Simulation summary

* monoclinic Zr2P3I3 (Pm): r²SCAN+D3(BJ) electronic DOS in a window of about ±0.2 eV centered on the Fermi energy 0.192 states/eV per atom
* tetragonal Sn4IrPd3La2 (P4mm): DFT (PBE) E_form -0.77 eV atom⁻¹
* δ-WN (P-6m2), -1.6% uniaxial strain along [1-100]: DFT (PBEsol) electronic DOS in a window of about ±0.2 eV centered on the Fermi energy 0.518 states/eV per atom, average electron speed at the Fermi level 7.036 10⁵ m/s
* rhombohedral Pb4Ge5C (R3m): DFT (PBEsol) density 7.243 g/cc, mean nearest-neighbour distance 2.464 Å, cell length a 4.238 Å, cell length c 53.24 Å, average of the 4 shortest interatomic distances from the Pb site 2.735 Å
* Mo2SSe3, atomically thin sheet, +1.6% uniaxial strain along a shortest lattice vector: DFT (PBE) (remark: doubtful) CBM depth below vacuum 3.91 eV
* Ni2InSb (Pmn21): DFT (PBE) atomic volume 17.0 Å3/atom
* rock-salt RbI (Fm-3m): DFT (r2SCAN) average ε∞ 2.641, long-wavelength index of refraction (isotropic average) 1.625, optical birefringence (extraordinary minus ordinary) 0.000 [measured: electronic permittivity = 2.7 (rock salt), refractive index = 1.6474 (cubic, at 589 nm, 298 K)]
* monoclinic Ga2PbO4 (Cc), +1.5% biaxial strain in the (001) plane: DFT (LDA) E_strain 2.965 meV per atom, average in-plane normal stress (+ tensile, − compressive) 2.127 GPa
* face-centered cubic Ta: TPSS (remark: doubtful: it includes the strain energy of another functional's geometry) ΔE vs. BCC 248.1 meV per atom
* trigonal Cd4Mg2Se3Te3 (P3m1), -0.8% uniaxial strain along [11-20]: MACE-MPA-0+D3(BJ) (machine-learned potential) atomic volume 31.1 Å3/atom
* NbCrSe4, atomically thin sheet: DFT (PBEsol) WF 5.08 eV
* tetragonal CdIn2 (I4/mmm): DFT (LDA) calculated energy band gap 0.00 eV
* monoclinic HfGe4SiN8 (C2/m), -2.25% uniaxial strain along [001]: DFT (PBEsol) directionally averaged hole effective mass (harmonic mean) 0.479 m₀, E_strain 7.014 meV per atom, uniaxial stress (tension positive) -9.296 GPa
* Ga3AlN4 (P3m1): GFN1-xTB (tight binding) lowest optical phonon frequency at Γ (imaginary shown as negative) 72.44 cm-1
* monoclinic Al2In2HgCdO8 (Pm): DFT (PBE) (remark: doubtful) directionally averaged hole effective mass (harmonic mean) 2.684 m₀
* SnGeO4, atomically thin sheet, -0.8% uniaxial strain along a shortest lattice vector: hybrid DFT (HSE06) calculated energy band gap 4.76 eV
* brownmillerite In2Sr2O5, +0.8% uniaxial strain along [100]: DFT (r2SCAN) (remark: doubtful) directionally averaged hole effective mass (harmonic mean) 0.737 m₀
* orthorhombic Sn2AsBr (Amm2), +3% uniaxial strain along [100]: DFT (LDA) (remark: doubtful) electronic DOS in a window of about ±0.2 eV centered on the Fermi energy 0.097 states/eV per atom
* trigonal Hg2SSe (P3m1), -1.2% biaxial strain in the (0001) plane: Stillinger-Weber (force field) E_strain 2.316 meV per atom, average in-plane normal stress (+ tensile, − compressive) -1.193 GPa
* wurtzite SiGe (P63mc): vdW-DF-cx atomic volume 21.7 Å3/atom
* BiTaC2 (R3m): PBE+D3(BJ) (remark: doubtful: the cell is unstable against strain in DFT) elastic stiffness c11 203.8 GPa, elastic stiffness c12 84.12 GPa, elastic stiffness c13 17.21 GPa, elastic stiffness c33 53.35 GPa, elastic stiffness c44 -13.41 GPa
* tetragonal ZrCr2CN2 (I4mm): r²SCAN+rVV10 magnetic moment per atom 0.89 μ_B/atom
* trigonal TiMoHfO6 (P3m1): DFT (LDA) magnetic moment per atom 0.22 μ_B/atom
* HfWC2 (Pmm2), on the lattice of TaWC2: revTPSS calculated energy band gap 0.00 eV